Calculated properties

Calculations on InGa2AsSb2(11-20) (No. 156) (4.3 Å film) with DFT-PBEsol yield a surface energy γ of 0.46 J/m².
With DFT-PBEsol, we obtain for ordered MgSn0.5Si0.5N2(100) (No. 82) (9.4 Å film) a surface energy γ of 2.89 J/m².
With DFT (LDA), we obtain for SnHfO4(110) (No. 109) (4.8 Å film) (remark: doubtful: it includes the strain energy of another functional's geometry) a surface energy γ of 1.59 J/m².
With DFT-PBEsol, we obtain for B1 YN(110) (20.8 Å film) (remark: doubtful: it includes the strain energy of another functional's geometry) a surface energy γ of 2.31 J/m².